First-principles data

| compound | space group | case | experiment | theory | result |
|---|---|---|---|---|---|
| barium zinc phosphide (BaZn2P2) | P-3m1 | - | - | GGA-PBEsol | elastic constant C33 139.3 GPa; elastic constant C44 32.60 GPa; Poisson's ratio (Hill average) 0.247; longitudinal speed of sound in a polycrystal 4.863 km/s; transverse speed of sound in a polycrystal 2.818 km/s; elastic Debye temperature 335.6 K |
| beryllium copper scandium telluride (Be2CuScTe4) | I-42m | - | - | GGA-PBEsol | elastic Debye temperature 202.3 K |
| CoAu2Ni2 | I4mm | - | - | HSE12 | magnetic moment 0.76 μB/atom |
| silver tin phosphide (Ag2SnP2) | P-3m1 | - | - | PET-MAD-S 1.6 (machine-learned potential) | formation energy 0.16 eV/atom |
| zirconium tungsten oxide (ZrWO4) | I4_1/amd | - | - | SevenNet-0 (machine-learned potential) | bulk modulus 192 GPa |
| HfZr2CrC4 | P-1 | C2/m order | - | r²SCAN | density of states within about 0.4 eV of the Fermi level 0.274 states/eV per atom; spin polarisation near the Fermi level 54.94 %; largest spin moment on one atom 2.168 μB |
| C1 O2 | P4_2/mnm | initial structure: P41212 | - | HSE06+D3 | energy relative to the Pa-3 structure 6.61 meV/atom |
| As10Te3 | R-3m | - | - | r2SCAN+D4 | calculated band gap 0.00 eV |
| hafnium sulfide (HfS2) | P-3m1 | at the lattice parameters of HfSe2 | - | DFT-LDA | hole mass (harmonic mean over directions) 0.914 m_e |
| Fe-Ir compound Fe3Ir | P6_3/mmc | - | - | revTPSS | density of states within about 0.2 eV of the Fermi level 1.218 states/eV per atom |
| α-KrF2 | I4/mmm | at 2 GPa | - | r2SCAN+rVV10 | electron effective mass 0.94 m_e |
| beryllium gallium telluride (BeGa2Te4) | I-4 | +2% biaxial strain parallel to (001), zero out-of-plane strain | - | PBEsol+D3(BJ) | calculated smallest direct gap 1.094 eV |
| CaCuBi | P63mc | - | - | SOGGA | density of states within about 0.2 eV of the Fermi level 0.077 states/eV per atom; shear modulus (Hill average) 37.20 GPa; Young's modulus (Hill average) 91.47 GPa; energy relative to the P63/mmc structure -13.68 meV/atom; Poisson's ratio (Hill average) 0.229; longitudinal speed of sound in a polycrystal 3.727 km/s |
| As4 B3 Bi2 Ga3 | P3m1 | uniaxial strain ∥ [11-20]: +1.5% | - | PET-OMAD-S (machine-learned potential) | volume 20.5 Å³/atom |
| MgC2 | P42/mnm | +3% biaxial strain in the (100) plane | - | PET-OMat-S (machine-learned potential) | energy relative to the unstrained cell 4.114 meV/atom; mean in-plane stress, positive in tension 1.615 GPa |
| orthorhombic BaSi2 | Pnma | +1.5% biaxial strain in the (010) plane, other dimensions held | unstrained BaSi2 (orthorhombic BaSi2 type, Pnma): band gap 1.3 eV (300 K, indirect) | r²SCAN | calculated band gap 1.11 eV |
| Cl1 Cr1 S1 | Pmmn | - | - | HSE12 | largest spin moment on one atom 3.046 μB |
| scandium tin oxide (Sc2Sn2O7) | Fd-3m | - | - | GGA-PBEsol | volume 11.7 Å³/atom |
| Ho-Ir-Cu compound HoIr3Cu2 | P6/mmm | at the lattice parameters of HoCo3Cu2 | - | PBEsol+SOC | density of states within about 0.2 eV of the Fermi level 1.295 states/eV per atom; largest spin moment on one atom 3.505 μB; largest orbital moment on one atom, in size 3.735 μB |
| Pt1 S6 Se2 Zr3 | R-3m | uniaxial strain ∥ [0001]: +0.8% | - | GGA-PBEsol | volume 22.3 Å³/atom |
| Ge2 Ru3 Si2 Zr1 | Pm | - | - | GGA-PBEsol | bulk modulus 172 GPa |
| Nb-Mo-Pt compound Nb6Mo5Pt | Immm | - | - | GGA-PBEsol | volume 16.2 Å³/atom |
| Ti3VS3Se5 | P3m1 | +1.5% uniaxial strain along [1-100] | - | rev-vdW-DF2 | magnetic moment 0.06 μB/atom |
| calcium nickel oxide (Ca2NiO4) | I4/mmm | ferromagnetic (001) planes stacked antiferromagnetically | - | r²SCAN | magnetic moment 0.00 μB/atom |